Calculated properties

Experiment gives Zr0.5Ti0.5O2 (orthorhombic, Pbcn) a density of 5.06 g/cm³. With DFT-r2SCAN, we obtain for ordered Zr0.5Ti0.5O2 (I-4m2, No. 119) a density ρ of 4.37 g/cm^3, an energy relative to competing phases of 56 meV atom⁻¹ and an atomization energy per atom of 7.10 eV per atom.
With r²SCAN+U, we obtain for Sr2MnSF4 (P63/mmc, No. 194) a largest site-resolved magnetic moment of 4.24 μB, a magnetization of 0.00 T and a lowest energy among non-FM spin configurations, referenced to FM of -61 meV per magnetic atom.